Computed values

| crystal | case | theory | remark | result |
|---|---|---|---|---|
| hydroxyl-covered monoclinic ZrO2(-111) with a bridging OH density of 4.5 × 10¹⁴ cm⁻² | surface Zr atom (bonded to 6 O, and to O of the adsorbate; 1.5 Å below the adsorbate-free surface's top heavy atom) beside the adsorbed product of the step O-Zr(NEtMe)3* + H2O → O-Zr(NEtMe)2(OH)* + HNEtMe (earlier: Zr(NEtMe)4 binds at O-H and loses NEtMe as HNEtMe), coverage 0.75 per nm² | HSE06 ΔSCF on r²SCAN+rVV10 geometries | its lab check passed, but had no case like this; the product may have lower forms; less sure for a transition metal in a compound | XPS chemical shift of Zr 3d5/2 from the substrate component 0.01 eV |
| amorphous In-Ga oxide (In:Ga = 3:1) | H atom (neighbours Ga at 1.54 Å (which has 3 O), In at 1.94 Å (5 O); nearest O at 2.50 and 2.62 Å; H at 2.02 Å) at an O vacancy holding two H (charge 0; as two H on metals; the missing O was bonded to 1 In and 2 Ga; nearest metals Ga at 1.9 Å, Ga at 2.0 Å, In at 2.3 Å, In at 3.2 Å and Ga at 3.2 Å) | LAK on r²SCAN geometries | such values missed their lab check, which had only other elements; a learned potential made the glass | ²H NMR quadrupolar coupling parameter C_Q 0.110 MHz; quadrupole asymmetry parameter η 0.07 |